Calculated properties

Compound; Case; Method; Remark; Wiberg bond order from Cu to the ligand's S; Lowest Wiberg bond order from Cu to water; Highest Wiberg bond order from Cu to water
[Cu(CH4N2S)(H2O)5]2+ cation in aqueous media; "octahedral, doublet, ligand bound by 1 S; ligand, in any protonation state: thiourea"; ωB97M-V/SMD//B3LYP-D4 with no outer waters; a structure keeps a stray imaginary mode; 0.41; 0.06; 0.17